Computed values

Nd2CuSbO7 in No. 74; r2SCAN+U; bulk modulus B: 171 GPa
Ba3Al2HfO8 in No. 164; r²SCAN; crystal density: 6.05 g/cm^3; decomposition energy (negative if stable): 50 meV/atom; cohesive energy per atom: 6.36 eV atom⁻¹
SiB4O8 in Pba2; r²SCAN; high-frequency dielectric constant ε_∞ (r2SCAN): 2.62
RhTl3 in P42/mnm; r²SCAN; crystal density: 12.08 g/cm^3; density of states at the Fermi level: 0.601 per eV per atom
Mn2PN3 in Cmc21; r²SCAN; crystal density: 4.61 g/cm^3; cohesive energy per atom: 4.71 eV atom⁻¹
CoFe2TcO6 in R3; r2SCAN+U with independent particles and r2SCAN+U's gap; polarization-dependent absorption edge shift: 0.02 eV; electronic contribution to the relative permittivity at the independent-particle level: 7.35; α at λ = 589 nm: 12.79 per μm; maximum theoretical power conversion efficiency (PCE) of a solar absorber layer 30 nm thick: 13.4 %
Co3Zn in No. 221; phonons alone in PBEsol, with the spins held in order, at 300 K; electron-phonon resistivity ρ_e-ph at T = 300 K: 8.31 micro-ohm cm; phonon-limited electron mean free path at 300 K: 28.7 nm
Mo2Tc(10-13) surface in No. 164; r2SCAN+rVV10; surface energy per unit area: 3.37 J/m2
WO3 in P21/c; DD-r2SCANH with spin-orbit coupling; computed band-gap energy: 3.56 eV; vs measured: WO3 (phase not stated): band gap 2.7 eV (indirect, approximate)
NdLuSc2O6 in No. 73; a fit to the RPA's screening (on r2SCAN's bands); screening parameter μ: 1.38 Å⁻¹
NaCd2AlTe4 in I-42m; r²SCAN; cell volume per atom: 34.7 A^3/atom
CsHTe in No. 87; Meep, on r2SCAN+rVV10 with the gap of HSE06; extinction ratio of the wire grid at 193 nm: 19.3 dB; WGP transmittance at 193 nm: 31 %
CoAg3(0 0 1) surface in No. 129; r²SCAN; surface energy per unit area: 1.01 J/m2
La6AgIn3Te14 in No. 143; r²SCAN; bulk modulus B: 34 GPa
Zn4Ge3Se10 in No. 122; r2SCAN+rVV10; cell volume per atom: 24.0 A^3/atom
YPdGa6 in No. 123; r²SCAN; frequency of the highest optical mode at q = 0 neglecting LO–TO splitting: 274 cm⁻¹; wavenumber of the softest optical phonon: 40 cm⁻¹; in-phase vibration frequency of Y and its periodic replicas: 76 cm⁻¹
Hg4Se3S in Pmn21; r2SCAN+rVV10; cell volume per atom: 28.1 A^3/atom
PbICl in Pnma; HSE06; computed minimum direct band gap: 3.61 eV; computed band gap including spin-orbit coupling: 2.77 eV
NaBaTiNbO6 in R3m; HSE06; computed band-gap energy: 3.83 eV
maricite sodium nickel phosphate in No. 62; r2SCAN+U; computed band-gap energy: 3.78 eV
CuIn2AlO5 in P-6m2; r²SCAN; crystal density: 6.12 g/cm^3; decomposition energy (negative if stable): 40 meV/atom; cohesive energy per atom: 4.95 eV atom⁻¹
TiIr2Zn in No. 225, element: Zn; r2SCAN, harmonic; single-axis r.m.s. atomic displacement √⟨u²⟩ of Zn at T = 298 K (r2SCAN meta-GGA): 0.066 Å
SrPbO3 (strontium plumbate) in No. 148; HSE06; magnetization M: 0.00 μB per atom
TiRuZnSi in No. 216; r²SCAN; cell volume per atom: 13.5 A^3/atom
Sn3Te4 in No. 166, start: r²SCAN; G0W0 from r2SCAN; hot-electron lifetime at 2 eV (G0W0): 14.7 fs; electron IMFP at 2 eV (G0W0): 5.5 nm; quasihole lifetime at 2 eV from one-shot GW: 4.5 fs; G0W0 hole inelastic mean free path at 2 eV: 2.7 nm; electron IMFP at 5 eV (G0W0): 1.4 nm
BaBi3O4SeI(1 0 0) surface in No. 12; r²SCAN; VBM depth below vacuum: 5.55 eV
MgHgSi2As4 in I-4, temperature: 300, mass of: Hg, mass: 24.3; Boltzmann equation in r2SCAN, with Hg's mass set to 24.3; wave-like tunneling fraction of the lattice thermal conductivity at 300 K from the Boltzmann transport equation in r2SCAN with the mass of one element altered: 0.90 %; four-phonon contribution to the total scattering rate of heat-carrying phonons at 300 K with one element's mass modified (BTE, r2SCAN): 18.7 %; mean free path above which phonons carry half of the heat at 300 K (Boltzmann transport equation, r²SCAN, altered mass for one element): 119.3 nm; lattice thermal conductivity along the a axis at 300 K from the Boltzmann transport equation in r2SCAN with the atomic mass of one element changed: 10.04 W/mK; r2SCAN lattice thermal conductivity κ_lat in the b direction at 300 K from the Boltzmann transport equation with one element's mass altered: 10.04 W/mK; r²SCAN Boltzmann transport lattice thermal conductivity κ_lat along c at 300 K with an artificial mass for one element: 8.27 W/mK
CaC6 in No. 191; r²SCAN; E_form: -0.06 eV atom⁻¹
HgIn2SnP4 in No. 121; HSE06; computed minimum direct band gap: 0.86 eV; computed band gap including spin-orbit coupling: 0.84 eV; crystal density: 5.47 g/cm^3; decomposition energy (negative if stable): 5 meV/atom
GeAsSe in Pnna; phonons at Γ and the response to a field (r2SCAN+rVV10); zero-frequency dielectric constant ε(0) given to AMSET: 10.8; effective polar optical phonon energy ħω_po: 16 meV
SrSe3 in No. 29; r2SCAN+rVV10; crystal density: 4.75 g/cm^3; decomposition energy (negative if stable): 47 meV/atom; cohesive energy per atom: 3.66 eV atom⁻¹
SnGe2Si in No. 122; DD-r2SCANH with spin-orbit coupling; computed band-gap energy: 0.82 eV